Computed values

When orthorhombic HfZr2Rh6Ga3 (Immm) (at 2.5 gigapascals) is calculated with SevenNet-0 (machine-learned potential) (remark: without LO-TO splitting), the highest optical phonon frequency at Γ is 190 1/cm.